Simulation summary

crystal	symmetry	system	method	result
Co4 Ta1 W1	F-43m, no. 216	spin polarisation off	PW91	DOS near E_F (about ±0.2 eV) 1.726 states/eV per atom
Co3 Fe3 Ni2	Pmmm, no. 47	-	r²SCAN	DOS near E_F (about ±0.2 eV) 0.720 states/eV per atom; spin polarization near the Fermi level -61.26 %; maximum local spin moment 2.854 μ_B
Mo1 S3 Se1 Ta1	P3m1, no. 156	under biaxial strain of +3% in the (0001) plane	vdW-DF-cx	DOS near E_F (about ±0.2 eV) 0.432 states/eV per atom
Co1 In1 Ni1	P3m1, no. 156	under biaxial strain of +3% in the (0001) plane	LDA	DOS near E_F (about ±0.2 eV) 1.226 states/eV per atom; spin polarization near the Fermi level -52.42 %; maximum local spin moment 1.043 μ_B
B2 Mo1 W1	I41md, no. 109	-	GGA-PBE	DOS near E_F (about ±0.2 eV) 0.333 states/eV per atom
C1 Hf4 N4 Zr1	R3m, no. 160	-	r²SCAN	DOS near E_F (about ±0.2 eV) 0.279 states/eV per atom
Hf2 N5 Nb2 Zr1	Immm, no. 71	-	LAK	DOS near E_F (about ±0.2 eV) 0.439 states/eV per atom
C3 Hf2 N1 Ti2	R3m, no. 160	-	optB88-vdW	DOS near E_F (about ±0.2 eV) 0.181 states/eV per atom